DFT results

compound & case & method & remark & result \\
\hline
the reaction CH2OH* → CHOH* + H* on Rh(100) & - & r2SCAN+rVV10//rev-vdW-DF2 & not checked against measurements & surface reaction energy ΔE, each adsorbate in its own cell -0.44 eV \\
amorphous Al3O3N & reaction Al-N + NH3 → Al-NH2 + H-N of one molecule with one Al-N bond, lowest found in a search over such bonds & r2SCAN+rVV10 & this method missed its lab check on reaction energies; a learned potential made the glass; the search is unsure in glasses with a metal; the attacked bond doesn't fully break & Δ$_r$E relative to the infinitely separated molecule and glass, negative if exoergic -1.05 eV \\